PBE predicts that a (100) slab of diplatinum silicide in I4/mmm (4.0 Å slab) has a surface energy σ of 1.47 J/m².
r2SCAN+rVV10 gives a (11-20) slab of AuYGe in P6_3mc (6.6 Å slab) (remark: doubtful: it includes the strain energy of another functional's geometry) a surface energy σ of 1.61 J/m².
PBEsol predicts that the (001) surface of CoNiGeSi in P21 (13.6 Å film) has a surface energy σ of 1.23 J/m².
PBEsol gives a (100) slab of VFeSi2 in P2_1 (4.6 Å slab) (remark: doubtful) a surface energy σ of 2.19 J/m².
PBE gives a (001) slab of Cu2Sb-type manganese aluminum germanide in P4/nmm (5.8 Å slab) (remark: doubtful: it includes the strain energy of another functional's geometry) a surface energy σ of 1.18 J/m².
LDA predicts that a (001) slab of cubic zirconium oxide sulfide (8.5 Å slab) has a surface energy σ of 1.69 J/m².
MACE-MPA-0 (machine-learned potential) gives the (110) surface of CoRh in P4/mmm (3.8 Å film) a surface energy σ of 2.31 J/m².
PBE gives a (10-10) slab of w-boron nitride in P6_3mc (13.2 Å slab) (remark: doubtful: it includes the strain energy of another functional's geometry) a surface energy σ of 1.97 J/m².
PBE gives a (100) slab of TiHfN in Pmn2_1 (9.4 Å slab) (remark: doubtful: it includes the strain energy of another functional's geometry) a surface energy σ of 2.43 J/m².
PBE predicts that the (001) surface of pyrite-type SnO2 in Pa-3 (5.2 Å film) has a surface energy σ of 1.25 J/m².
r2SCAN gives the (100) surface of Ag3Al in Pmmn (6.9 Å film) a surface energy σ of 0.97 J/m².
LDA predicts that a (10-10) slab of Ni2CoSi6 in P-3m1 (9.8 Å slab) (remark: doubtful: it includes the strain energy of another functional's geometry) has a surface energy σ of 1.95 J/m².